DFT results

## Ge dangling bond (backed by two Si and one Ge) with added NH2 near the interface of SiO2 on relaxed Si0.5Ge0.5(001), 0.9 Å from interface 1 on the Si0.5Ge0.5 side
TASK results
remark: one site in one model; shallow levels aren't counted; a lower structure may be missing
defect charge q stable over the whole Si0.5Ge0.5 bandgap: 0.00 e